SevenNet-0 (machine-learned potential) predicts that trigonal ordered Ga₀.₃₇₅Al₀.₆₂₅N [#156] (P3m1 ordering, 38% unlike pairs) has an E − E(P3m1 order, 25% unlike pairs) of -1.264 meV/atom.
DFT-PBE predicts that hexagonal TiSiC₂ [#186] (P3m1 ordering, 50% unlike pairs) has an E − E(P3m1 order, 25% unlike pairs) of 42.67 meV/atom.
PET-MAD-S 1.6 (machine-learned potential) predicts that GeSiC2 [P3m1] (P3m1 order with 38% unlike pairs) has an E − E(P3m1 order, 25% unlike pairs) of -1.363 meV/atom.
PBE+D3 predicts that trigonal ordered Sn₀.₅Si₀.₅C [#156] (P3m1 ordering, 12% unlike pairs) (remark: doubtful: it includes the strain energy of another functional's geometry) has an E − E(P3m1 order, 25% unlike pairs) of 6.374 meV/atom.